Calculated properties

amorphous Si$_{3}$N$_{4}$ slab terminated by NH$_{2}$ (4.3 nm⁻²) and NH (4.3 nm⁻²), Hf atom (bonded to 4 F, and to 2 N of the surface) of intact adsorbed HfF4, at a coverage of 0.86/nm² by HSE06 ΔSCF on r2SCAN+rVV10 geometries (remark: not checked against measurements; one small patch, and a learned potential made the glass; the surface is metastable, as it has a lower form; less sure for a transition metal in a compound) → Hf 4f7/2 binding energy shift relative to Hf bonded to 4 F in gas-phase HfF$_{4}$ -4.06 eV
gas-phase dissociative ionization e⁻ + Ru(chd)(CO) → Ru(chd) + CO⁺ + 2 e⁻, chd: 1,3-cyclohexadiene by r2SCAN-D4//ωB97X-D3(BJ) (remark: not checked against measurements) → thermochemical threshold at 0 K 16.52 eV
the gas-phase reaction SiCl3OH → SiCl2O + HCl by ωB97M-V → TS imaginary mode frequency (absolute value) 246 1/cm, d$_{TS}$(Si-Cl), breaking bond 2.545 Å, d$_{TS}$(O-H), breaking bond 1.791 Å, Cl···H distance in the TS geometry (bond making) 1.337 Å
gas-phase dissociative ionization e⁻ + NMe3 → NMe2⁺ + CH3 + 2 e⁻, parent molecule: trimethylamine by r2SCAN-D4//ωB97X-D3(BJ) (remark: a ground state's spin is unsure; the ion is taken intact, though it has a lower isomer) → thermochemical threshold at 0 K 11.50 eV
gas-phase dissociative ionization e⁻ + Hacac → CH3C(CH)OH⁺ (rearranged) + CH3CO + 2 e⁻, parent molecule: acetylacetone (enol) by PBE0-D3(BJ)//ωB97X-D3(BJ) → thermochemical threshold at 0 K 11.85 eV
gas-phase dissociative electron attachment e⁻ + c-C4H7F → C4H7 (SMILES [CH]1CCC1) + F⁻, parent molecule: fluorocyclobutane by r2SCAN-D4//ωB97X-D3(BJ) (remark: not checked against measurements) → thermochemical threshold at 0 K 1.49 eV
monoclinic InGaZnO$_{4}$ [#10], S$_\text{O}$ center, Ga and Zn ordered in rows, charge +1, spin 1/2, on the O site with 2 Ga and 2 Zn at a mean 2.03 Å, about Cs symmetry, nucleus: Ga with 3 O at 1.82 to 1.89 Å and 1 S at 2.25 Å, 2.25 Å from the atom with the most spin, mean of 2 alike by DD-PBE0 on HSE06 geometries (remark: this charge is never the stable one) → spin-up minus spin-down electron count in the atom's Voronoi cell -0.006 electrons
gaseous AlH(OEt)⁺, singlet, cation of: ethoxohydridoaluminium by ωB97X-D3(BJ) → stockholder (Hirshfeld) charge on Al 1.06 e, Hirshfeld charge on the terminal H atom bonded to the central Al -0.02 e, Hirshfeld group charge q(OEt) -0.04 e
amorphous mixed oxide of indium, gallium and zinc in the atomic proportions 5:1:3, Zn atom (bonded to 4 O; to 5 O without the defect; 2.96 Å from the defect) at interstitial H (charge -1; as a hydroxyl; nearest metals Zn at 2.6 Å, In at 2.6 Å, Zn at 3.0 Å, In at 3.0 Å and In at 3.2 Å) by LAK on r2SCAN geometries (remark: such values missed their lab check; a learned potential made the glass; it may ionize in a larger cell; metals trap two of the electrons, and in HSE06 such forms are almost never as stable as charge +1; includes a lasting rearrangement of the glass) → C_Q (e²qQ/h) of ⁶⁷Zn 34.2 MHz
the gas-phase reaction GaCl2(NSi2H6) → GaCl2 + NSi2H6, NSi2H6: disilylamido by PBE0-D3(BJ) (remark: not checked against measurements) → bond dissociation enthalpy (BDE) at 298 K 366.8 kJ mol⁻¹, entropy change of the reaction at 298 K and 1 bar 192 J/(mol K)
diamond-cubic Ge [#227], P$_\text{Ge}$ center, charge +1, defect conc. 1E20 cm-3, w/o free-carrier scattering by HSE06 (partly with r2SCAN force constants) + T-matrix and Boltzmann transport (remark: the same calculation in r2SCAN missed its lab check on dopants that give free carriers) → κ$_{lat}$ at 300 K with the defects modeled as pure mass disorder 60.7 W/m·K, lattice thermal conductivity at 300 K with defect scattering from force-constant changes only 62.4 W/m·K
a single Au adatom on W(110) by RPBE (remark: the same calculation in r2SCAN+rVV10 missed its lab check on barriers) → adatom migration barrier for hopping in the most favorable direction 0.188 eV
aqueous cleavage of the Sn-O bond of Sn(OH)3-OIn(OH)2(H2O) (a cluster model of an oxide of In, Ga, Zn or Sn, such as IGZO or ITO) by H2O2 (keeping its O-O bond), with 3 extra explicit water molecules and 1 M etchant, route where the new group first attaches to the metal by r2SCAN-D4/SMD//B3LYP-D4 (remark: this method missed its lab check; includes the metal's uptake of water; the metal may hold too few waters; forms with a further bridge, which can be much lower, were left out) → free energy of the pre-reaction complex with respect to the isolated reactants at 25 °C -80.8 kJ mol⁻¹, activation free energy from the separated reactants to the first transition state (Sn–O bond formation) at 25 °C -73.4 kJ mol⁻¹, Gibbs free energy of the first intermediate (bond intact, new non-water ligand on the metal) relative to the separated reactants at 25 °C -103.8 kJ mol⁻¹, free energy of intermediate 2, with the bond unbroken and a new non-aqua ligand on the metal centre, relative to the isolated reactants at 25 °C -108.4 kJ mol⁻¹, Gibbs free energy of TS3 (Sn-O bond cleavage) relative to the separated reactants at 25 °C -65.2 kJ mol⁻¹, relative free energy of the product complex (PC) at 25 °C, with the sum of the isolated reactants set to zero -66.6 kJ mol⁻¹
surface-hydroxylated m-ZrO$_{2}$($\bar{1}$11) (4.5 OH_br/nm²), surface O atom (bonded to Zr, and to Hf of the adsorbate; accepting an H bond from O; 0.3 Å above the adsorbate-free surface's top heavy atom) beside the adsorbed product of the step O-Hf(C5H5)(NMe2)2* + H2O → O-Hf(C5H5)(NMe2)(OH)* + HNMe2 (earlier: HfCp(NMe2)3 binds at O-H and loses NMe2 as HNMe2), at a coverage of 0.75/nm² by HSE06 ΔSCF on r2SCAN+rVV10 geometries (remark: its lab check passed, but had no case like this; the product may have lower forms) → O 1s core-electron binding energy (CEBE) from the adsorbate-free substrate's vacuum level on a scale anchored to one measured line 534.17 eV, O 1s chemical shift referenced to the substrate's own O 1s line -0.46 eV
fluorinated wz-ZnO(10$\bar{1}$0), 11.9 F nm⁻², ligand transfer F* + SiCl2(CH3)2 → Cl* + SiFCl(CH3)2, which hands Cl to a top Zn atom (originally bonded to 4 F and 1 O), 1.34 nm² slab cell by ωB97M-V//r2SCAN+rVV10 (remark: not checked against measurements; the surface is metastable, as it has a lower form) → E$_{ads}$ before reaction (negative = bound) -0.67 eV, energy of the separated products relative to the separated reactants -0.99 eV, energy of the adsorbed products relative to the separated reactants, before desorption -1.45 eV, desorption energy (E$_{des}$) of the gas-phase product 0.47 eV
gas-phase dissociative electron attachment e⁻ + InMe2Br → InMeBr⁻ + CH3 by B2GP-PLYP-D3(BJ)//ωB97X-D3(BJ) (remark: not checked against measurements) → thermochemical threshold at 0 K 0.41 eV